Computed values

tetragonal Zr2VPdN (P4/mmm, no. 123); r²SCAN; D(EF): 0.32 per eV per atom